We ran HISS on a Si dangling bond backed by two Si and one Ge near the interface of the HfO2/SiO2 stack on Si0.75Ge0.25(001) strained to Si (0.4 Å into the Si0.75Ge0.25 from interface 1, the upper (001) face of Si0.75Ge0.25 against SiO2, total charge +1, reaction: Si-H + H on an anion → bare Si + H2) (remark: one path at one site in one model; the reactants have a lower arrangement; the same calculation in HSE06 missed its lab check) and found that its E_IS relative to isolated DB⁰ + H2(g) + h⁺ at the Si0.75Ge0.25 VBM is -0.42 eV. When a Si dangling bond (backed by three Si, a centre of the Pb family) near the interface of SiO2 on Si0.75Ge0.25(110) strained to Si (0.9 Å into the Si0.75Ge0.25 from interface 1, total charge +1, reaction: Si-H + H in a bond of the channel → bare Si + H2) is calculated with DFT (r2SCAN) (remark: one path at one site in one model; the same calculation in HSE06 missed its lab check), the E_IS relative to isolated DB⁰ + H2(g) + h⁺ at the Si0.75Ge0.25 VBM is 0.06 eV, the transition-state energy relative to an isolated neutral dangling bond, gas-phase H2 and a hole at the valence-band maximum of Si0.75Ge0.25 is 0.99 eV and the relative energy of the final state (zero = isolated neutral dangling bond + H2 gas + hole at E_V of Si0.75Ge0.25) is 0.39 eV.